DFT results

Calculations on Ga₃CrMn₂ in P4/mmm with r2SCAN (remark: not the ground state) yield an average volume per atom of 14 Å3/atom.
Calculations on SnU in Pm-3m with r2SCAN yield an average volume per atom of 27 Å3/atom.